Computed values

CaP4 (P21/c)
functional: PET-OMAD-S+D3(BJ) (machine-learned potential)
ΔE<sub>f</sub>: -0.48 eV per atom

AgHg<sub>5</sub>Cu (I4mm, tetragonal)
functional: HSE06
ΔE<sub>f</sub>: 0.07 eV per atom

ScVFe<sub>2</sub>C (P4/mmm, tetragonal)
functional: HSE06
remark: doubtful: it includes the strain energy of another functional's geometry
ΔE<sub>f</sub>: 0.42 eV per atom

AsS<sub>2</sub> (P6<sub>3</sub>/mmc, hexagonal)
functional: PET-OMat-S (machine-learned potential)
remark: doubtful: it includes the strain energy of another functional's geometry
ΔE<sub>f</sub>: 0.34 eV per atom

Li2MgY3S6 (C2/m)
functional: PET-OMat-S (machine-learned potential)
ΔE<sub>f</sub>: -1.82 eV per atom

Nb<sub>4</sub>Ru<sub>5</sub>Ag (C2/m, monoclinic)
functional: HSE06
ΔE<sub>f</sub>: -0.24 eV per atom

SrYF<sub>5</sub> (P4/mmm, tetragonal)
functional: SevenNet-0+D3(BJ) (machine-learned potential)
ΔE<sub>f</sub>: -4.03 eV per atom

CaLi<sub>4</sub>P<sub>2</sub> (R-3m, rhombohedral)
functional: RPA@r2SCAN
remark: doubtful: it includes the strain energy of another functional's geometry
ΔE<sub>f</sub>: -0.96 eV per atom

Hg<sub>2</sub>Zn<sub>2</sub>SSe<sub>3</sub> (R3m, rhombohedral)
functional: PET-OMAD-S (machine-learned potential)
ΔE<sub>f</sub>: -0.41 eV per atom

Cs<sub>2</sub>PdHg<sub>2</sub>Cl<sub>8</sub> (C2/m, monoclinic)
functional: r2SCAN+rVV10
ΔE<sub>f</sub>: -1.34 eV per atom

BaTl<sub>4</sub>Sb<sub>2</sub> (C2/m, monoclinic)
functional: AM05
remark: doubtful: it includes the strain energy of another functional's geometry
ΔE<sub>f</sub>: -0.24 eV per atom

Cs<sub>3</sub>RhF<sub>6</sub> (R-3, rhombohedral)
functional: PET-MAD-S 1.6 (machine-learned potential)
ΔE<sub>f</sub>: -2.62 eV per atom

L10 PdFe (P4/mmm, tetragonal)
functional: MACE-MPA-0 (machine-learned potential)
remark: not the ground state
ΔE<sub>f</sub>: -0.05 eV per atom

CeIrGa<sub>3</sub> (I4mm, tetragonal)
functional: PBEsol
ΔE<sub>f</sub>: -0.60 eV per atom

HfZrVTe<sub>6</sub> (R3, rhombohedral)
functional: SCAN+rVV10
remark: doubtful: it includes the strain energy of another functional's geometry
ΔE<sub>f</sub>: -0.72 eV per atom

PtTa2Te6 (P-1)
functional: HSE06+D3(BJ)
remark: doubtful: it includes the strain energy of another functional's geometry
ΔE<sub>f</sub>: -0.39 eV per atom

V2N (P42/mnm)
functional: r2SCAN-L
ΔE<sub>f</sub>: -0.96 eV per atom
measured: V2N (P-31m): formation enthalpy = -264.5 kJ/mol (298 K)

Ba<sub>2</sub>ScBiHf<sub>2</sub>O<sub>9</sub> (Cmmm, orthorhombic)
functional: SevenNet-0+D3(BJ) (machine-learned potential)
ΔE<sub>f</sub>: -3.07 eV per atom

Mg<sub>2</sub>Al (C2/c, monoclinic)
functional: LDA
remark: doubtful: it includes the strain energy of another functional's geometry
ΔE<sub>f</sub>: 0.02 eV per atom

ordered Al<sub>0.4</sub>Ga<sub>0.6</sub>As (Imm2, orthorhombic)
functional: revTPSS
remark: doubtful: it includes the strain energy of another functional's geometry
ΔE<sub>f</sub>: -0.37 eV per atom

HfMoNb (P3m1, trigonal)
functional: r²SCAN
ΔE<sub>f</sub>: -0.03 eV per atom

LuMoO<sub>4</sub> (I4<sub>1</sub>/amd, tetragonal)
functional: HSE06
remark: doubtful: it includes the strain energy of another functional's geometry
ΔE<sub>f</sub>: -2.59 eV per atom

SrCoGaO<sub>6</sub> (P-31m, trigonal)
functional: PBEsol
ΔE<sub>f</sub>: -1.31 eV per atom

Ti3MoCo2Si3 (Amm2)
functional: PBEsol
ΔE<sub>f</sub>: -0.80 eV per atom